Crystal	Method	Remark	Fragmentation energy at 0 K [eV]
the gas-phase dissociation W(C6H6)(CO)3⁻ → W(CO)3⁻ + C6H6	ωB97M-V//ωB97X-D3(BJ)	not checked against measurements	2.03